Relaxed structures from a DFT study of ScCp3 adsorbed on hydroxylated α-Al2O3(0001), with 15.3 bridging OH per nm²

They can include metastable forms and reference structures, such as a clean host or a free molecule. Learned potentials proposed many of the starting structures, and made any amorphous part.

A slab (Al49C15H36O84Sc), relaxed in r2SCAN+rVV10 with the first 35 atoms held:
185
Lattice="12.5758 0 0 -6.2879 10.891 0 0 0 28" pbc="T T F"
Al 0.001 0 5
Al 8.085 1.556 5
Al 3.594 3.112 5
Al -0.897 4.668 5
Al 7.187 6.224 5
Al 2.696 7.78 5
Al -1.796 9.335 5
O 11.002 0.59 5.137
O 1.299 1.069 5.137
O 3.871 1.453 5.137
O 6.511 2.146 5.137
O 9.383 2.625 5.137
O -0.621 3.009 5.137
O 2.019 3.702 5.137
O 4.892 4.181 5.137
O 7.464 4.565 5.137
O -2.472 5.258 5.137
O 0.401 5.737 5.137
O 2.972 6.121 5.137
O 5.612 6.814 5.137
O -4.091 7.293 5.137
O -1.519 7.677 5.137
O 1.121 8.369 5.137
O 3.994 8.848 5.137
O 6.565 9.233 5.137
O -3.37 9.925 5.137
O -0.498 10.404 5.137
O 2.074 10.789 5.137
Al 5.391 1.038 6.002
Al 0.899 2.594 6.002
Al 8.984 4.149 6.002
Al 4.492 5.705 6.002
Al 0.001 7.261 6.002
Al -4.49 8.817 6.002
Al 3.594 10.373 6.002
Al 2.696 0.519 6.281
Al 10.78 2.075 6.281
Al 6.289 3.631 6.281
Al 1.797 5.188 6.281
Al -2.694 6.743 6.28
Al 5.39 8.299 6.282
Al 0.899 9.854 6.281
O 4.276 0.066 7.28
O 6.79 0.559 7.277
O 9.599 0.933 7.28
O -0.216 1.622 7.282
O 2.298 2.116 7.279
O 5.107 2.489 7.278
O 7.87 3.177 7.28
O 10.383 3.671 7.278
O 0.616 4.045 7.279
O 3.376 4.734 7.282
O 5.891 5.227 7.278
O 8.7 5.601 7.278
O -1.114 6.29 7.279
O 1.4 6.783 7.278
O 4.208 7.157 7.28
O 6.97 7.845 7.281
O -3.092 8.338 7.277
O -0.283 8.712 7.279
O 2.479 9.401 7.281
O 4.992 9.895 7.279
O -4.774 10.269 7.279
Al -0.896 4.668 8.149
Al -1.795 9.334 8.15
Al 8.087 1.554 8.15
Al 3.595 3.111 8.151
Al 7.188 6.223 8.151
Al 2.696 7.779 8.153
Al -6.287 10.89 8.151
Al 5.39 1.038 8.609
Al 0.897 2.595 8.612
Al 8.982 4.15 8.61
Al 4.488 5.708 8.612
Al 0 7.263 8.611
Al -4.494 8.818 8.612
Al 3.592 10.374 8.614
O 8.361 0.121 9.465
O 11.188 0.48 9.472
O 1.114 0.966 9.468
O 3.869 1.676 9.462
O 6.699 2.034 9.461
O 9.199 2.52 9.465
O -0.621 3.233 9.466
O 2.2 3.589 9.476
O 4.707 4.075 9.461
O 7.463 4.79 9.461
O -2.288 5.147 9.464
O 0.215 5.633 9.464
O 2.97 6.346 9.466
O 5.796 6.701 9.47
O 8.299 7.189 9.466
O -1.521 7.9 9.463
O 1.306 8.259 9.467
O 3.809 8.745 9.47
O 6.562 9.457 9.462
O -3.183 9.812 9.464
O -0.683 10.3 9.466
Al 2.698 0.519 10.381
Al 10.78 2.074 10.389
Al 6.293 3.63 10.379
Al 1.797 5.187 10.394
Al -2.695 6.741 10.386
Al 5.393 8.299 10.393
Al 0.902 9.853 10.389
Al 12.559 0.021 10.723
Al 8.064 1.576 10.721
Al 3.579 3.131 10.722
Al -0.922 4.689 10.715
Al 7.164 6.243 10.724
Al 2.675 7.801 10.725
Al -1.816 9.351 10.719
O -4.755 10.432 11.549
O 6.933 0.448 11.606
H 4.842 0.595 11.596
O 9.605 1.101 11.569
O -0.415 1.548 11.632
O 2.455 2.003 11.618
H 0.334 2.17 11.645
O 5.125 2.652 11.55
O 7.663 3.098 11.624
O -2.05 3.558 11.604
H 8.417 3.711 11.649
O 0.612 4.227 11.587
O 3.187 4.661 11.612
O 6.042 5.108 11.611
H 3.936 5.281 11.632
O 8.707 5.769 11.566
O -1.322 6.211 11.624
O 1.544 6.672 11.607
H -0.568 6.825 11.642
O 4.216 7.326 11.572
O 6.765 7.764 11.628
O -2.94 8.225 11.617
H 7.519 8.377 11.649
O -0.276 8.879 11.567
O 2.271 9.322 11.63
O 5.15 9.784 11.617
O -2.209 10.881 11.621
H 3.021 9.939 11.657
H 2.85 1.694 12.438
H -1.669 3.287 12.442
H 6.44 4.812 12.433
H -2.535 7.923 12.433
H 7.301 0.181 12.451
H 9.762 1.353 12.479
H 5.346 2.848 12.46
H 0.697 4.574 12.477
H 8.872 6.019 12.475
H 1.885 6.426 12.471
H 4.38 7.583 12.48
H -0.097 9.118 12.476
H 5.532 9.509 12.454
H -4.567 10.601 12.471
H 2.392 4.4 13.569
H 0.501 0.842 13.712
H 4.724 1.119 13.672
H 0.044 3.33 14.37
H 4.837 3.738 14.359
H -3.579 10.3 14.405
C 2.009 4.359 14.584
C 0.844 0.607 14.713
C 4.757 1.526 14.673
C 4.83 2.897 15.037
C 0.784 3.782 15.013
C -4.29 10.755 15.081
C 2.673 4.845 15.726
H 3.639 5.326 15.732
Sc 2.541 2.204 15.819
C 4.786 0.765 15.855
C 0.181 0.985 15.895
H -0.72 1.573 15.945
H -1.556 10.581 15.907
C 4.863 2.97 16.443
C 0.73 3.869 16.417
C -4.236 10.711 16.489
C 4.807 1.647 16.95
C 1.916 4.507 16.86
C 0.942 0.543 16.991
H 4.927 3.867 17.038
H -0.071 3.526 17.052
H -3.492 10.212 17.088
H 2.167 4.731 17.887
H 0.699 0.684 18.035
H 4.825 1.369 17.994

A slab (Al49C15H36O84Sc), relaxed in r2SCAN+rVV10 with the first 35 atoms held:
185
Lattice="12.5758 0 0 -6.2879 10.891 0 0 0 28" pbc="T T F"
Al 0.001 0 5
Al 8.085 1.556 5
Al 3.594 3.112 5
Al -0.897 4.668 5
Al 7.187 6.224 5
Al 2.696 7.78 5
Al -1.796 9.335 5
O 11.002 0.59 5.137
O 1.299 1.069 5.137
O 3.871 1.453 5.137
O 6.511 2.146 5.137
O 9.383 2.625 5.137
O -0.621 3.009 5.137
O 2.019 3.702 5.137
O 4.892 4.181 5.137
O 7.464 4.565 5.137
O -2.472 5.258 5.137
O 0.401 5.737 5.137
O 2.972 6.121 5.137
O 5.612 6.814 5.137
O -4.091 7.293 5.137
O -1.519 7.677 5.137
O 1.121 8.369 5.137
O 3.994 8.848 5.137
O 6.565 9.233 5.137
O -3.37 9.925 5.137
O -0.498 10.404 5.137
O 2.074 10.789 5.137
Al 5.391 1.038 6.002
Al 0.899 2.594 6.002
Al 8.984 4.149 6.002
Al 4.492 5.705 6.002
Al 0.001 7.261 6.002
Al -4.49 8.817 6.002
Al 3.594 10.373 6.002
Al 2.696 0.519 6.281
Al 10.78 2.075 6.282
Al 6.289 3.632 6.282
Al 1.797 5.187 6.281
Al -2.694 6.742 6.282
Al 5.39 8.298 6.282
Al 0.899 9.854 6.282
O 4.275 0.066 7.281
O 6.79 0.559 7.279
O 9.598 0.933 7.28
O -0.216 1.622 7.281
O 2.297 2.116 7.278
O 5.107 2.489 7.278
O 7.868 3.178 7.282
O 10.382 3.671 7.279
O 0.615 4.045 7.28
O 3.376 4.734 7.281
O 5.891 5.228 7.279
O 8.699 5.601 7.28
O -1.114 6.289 7.281
O 1.399 6.783 7.279
O 4.208 7.157 7.28
O 6.97 7.845 7.282
O -3.092 8.338 7.278
O -0.283 8.712 7.279
O 2.479 9.401 7.282
O 4.993 9.895 7.279
O -4.774 10.268 7.279
Al 0.002 0 8.149
Al 3.596 3.111 8.148
Al -1.795 9.334 8.148
Al 8.086 1.556 8.153
Al -0.898 4.667 8.152
Al 7.188 6.222 8.154
Al 2.696 7.778 8.152
Al 5.39 1.038 8.611
Al 0.895 2.596 8.611
Al 8.979 4.151 8.614
Al 4.49 5.707 8.613
Al -0.002 7.262 8.612
Al -4.493 8.816 8.612
Al 3.591 10.374 8.613
O 8.361 0.122 9.467
O 11.186 0.479 9.47
O 1.114 0.965 9.464
O 3.869 1.678 9.459
O 6.694 2.034 9.47
O 9.197 2.521 9.467
O -0.622 3.234 9.466
O 2.201 3.59 9.47
O 4.705 4.077 9.464
O 7.46 4.79 9.466
O -2.289 5.147 9.468
O 0.215 5.634 9.467
O 2.97 6.345 9.465
O 5.796 6.704 9.47
O 8.298 7.188 9.469
O -1.522 7.9 9.462
O 1.306 8.258 9.469
O 3.808 8.745 9.468
O 6.565 9.458 9.466
O -3.188 9.814 9.467
O -0.681 10.298 9.464
Al 2.697 0.519 10.38
Al 10.779 2.076 10.392
Al 6.29 3.631 10.393
Al 1.797 5.187 10.387
Al -2.695 6.741 10.394
Al 5.392 8.299 10.39
Al 0.902 9.854 10.389
Al 12.557 0.02 10.717
Al 8.063 1.579 10.726
Al 3.575 3.131 10.715
Al -0.922 4.69 10.722
Al 7.163 6.245 10.729
Al 2.674 7.801 10.724
Al -1.813 9.35 10.714
O 6.937 0.444 11.615
H 4.84 0.608 11.62
O 9.604 1.103 11.575
O -0.415 1.546 11.619
O 2.454 1.996 11.611
H 0.332 2.17 11.641
O 5.112 2.661 11.57
O 7.66 3.099 11.627
O -2.047 3.558 11.608
O 0.619 4.215 11.578
O 3.172 4.654 11.623
O 6.033 5.115 11.608
H 3.93 5.264 11.648
O 8.704 5.772 11.572
O -1.322 6.21 11.628
O 1.552 6.667 11.615
O 4.215 7.327 11.569
O 6.763 7.769 11.632
O -2.945 8.231 11.605
O -0.275 8.877 11.565
O 2.273 9.323 11.63
O 5.144 9.784 11.615
O -4.768 10.445 11.581
O -2.204 10.885 11.605
H 8.41 3.717 11.657
H -0.575 6.831 11.652
H 7.52 8.379 11.658
H 3.026 9.938 11.656
H 7.34 0.155 12.437
H 2.869 1.703 12.427
H 1.958 6.389 12.439
H 5.544 9.487 12.435
H 9.757 1.374 12.481
H 5.269 2.931 12.476
H -1.678 3.295 12.455
H 0.75 4.538 12.47
H 6.39 4.842 12.457
H 8.868 6.014 12.483
H 4.384 7.573 12.478
H -2.594 7.96 12.457
H -0.108 9.107 12.479
H -4.643 10.747 12.481
H -2.783 10.059 13.521
H 3.261 3.452 13.669
H -0.153 1.148 13.867
H 5.036 1.452 14.116
C 3.619 3.105 14.631
H -5.183 9.428 14.565
C -3.017 9.945 14.572
H 0.716 3.523 14.718
C 0.052 1.407 14.9
C 4.566 2.069 14.869
C -4.285 9.633 15.128
C 0.499 2.676 15.35
H -1.059 10.316 15.537
C -2.104 10.069 15.635
Sc 2.435 1.137 15.841
C 3.281 3.671 15.872
C -0.149 0.599 16.036
H 2.574 4.471 16.024
H 5.809 10.463 16.03
C 4.777 1.993 16.26
C -4.155 9.613 16.53
H 5.45 1.323 16.771
C 0.618 2.628 16.751
C -2.804 9.907 16.845
C 3.956 2.963 16.883
C 0.24 1.328 17.174
H -4.935 9.402 17.244
H 0.931 3.432 17.399
H -2.381 9.955 17.839
H 3.901 3.158 17.945
H 0.214 0.978 18.196
